Within PBEsol, K2Cs [P63/mmc] (-1% equibiaxial strain in (0001)) (remark: doubtful) is found to have an energy relative to the unstrained structure of 0.908 meV atom⁻¹.
CuPt-ordered In0.5Ga0.5As [R3m] (+1.2% equibiaxial strain in (0001)) was studied in LDA, where its energy relative to the unstrained structure equals 3.019 meV atom⁻¹ and its average of the two in-plane principal stresses (tension taken as positive) equals 1.570 GPa.
K2LiVS4 [Fddd] (-2% biaxial strain in the (001) plane) was studied in PET-MAD-S 1.6 (machine-learned potential), where its energy relative to the unstrained structure equals 2.644 meV atom⁻¹ and its average of the two in-plane principal stresses (tension taken as positive) equals -0.856 GPa.
WSTe [P-3m1] (under biaxial strain of -2.25% in the (0001) plane, other dimensions fixed) was studied in PBE+D3(BJ), where its energy relative to the unstrained structure equals 15.99 meV atom⁻¹ and its average of the two in-plane principal stresses (tension taken as positive) equals -5.700 GPa.
GaInSSe [P3m1] (-1.2% equibiaxial strain in (0001)) was studied in MACE-MPA-0+D3(BJ) (machine-learned potential), where its energy relative to the unstrained structure equals 2.385 meV atom⁻¹ and its average of the two in-plane principal stresses (tension taken as positive) equals -1.249 GPa.
Cu3AsS4 [Pmn21] (+0.5% biaxial strain in the (001) plane) was studied in PET-OMat-S (machine-learned potential), where its energy relative to the unstrained structure equals 0.450 meV atom⁻¹ and its average of the two in-plane principal stresses (tension taken as positive) equals 0.775 GPa.
In5Ga3N8 [P-4] (+1% biaxial strain in the (001) plane, other dimensions held) was studied in GFN1-xTB (tight binding), where its energy relative to the unstrained structure equals 1.768 meV atom⁻¹ and its average of the two in-plane principal stresses (tension taken as positive) equals 1.796 GPa.
Within PET-OMat-S+D3(BJ) (machine-learned potential), ordered W0.5Mo0.5S2 [P-6m2] (+3.6% strain applied along the [0001] axis) is found to have an energy relative to the unstrained structure of 3.150 meV atom⁻¹ and a uniaxial stress (tension positive) of 1.385 GPa.